Simulation summary

DD-r2SCANH gives K2Mg2(SO4)3 in P213 a bandgap difference (lowest direct − fundamental, DD-r2SCANH) of 0.02 eV. DFT (r2SCAN) predicts that MgCuAs in P4/nmm has a volumetric mass density of 5.50 g cm⁻³, an energy relative to competing phases of 22 meV atom⁻¹ and an E_coh of 3.25 eV/atom. r2SCAN+rVV10 gives a RbCu2Si(0001) slab in R-3m a surface energy σ of 0.51 J m⁻². DFT (r2SCAN) gives CaMg2Al20 in Cmcm a volumetric mass density of 2.60 g cm⁻³, an energy relative to competing phases of 44 meV atom⁻¹, an E_coh of 3.37 eV/atom and a total DOS at the Fermi energy of 0.38 per eV per atom. r2SCAN, with faces that PET-OMat relaxed and DFT didn't predicts that YAH (YAlO3) has a nanoparticle formation energy at a size of 5 nm, from slabs relaxed only with a machine-learned interatomic potential of -3.428 eV/atom. DFT (r2SCAN) gives UPt5 in F-43m a ΔEf of -0.62 eV/atom. r2SCAN+rVV10 predicts that YBiCl6 in Amm2 has a ΔEf of -1.97 eV/atom. DFT (PBE) predicts that the −1%-strained HO–Si(NH)–O–Si–NH2 dimer surface has a strain and crowding energy E_strain+crowding of 0.63 eV per dimer and an ionization energy of 3.79 eV.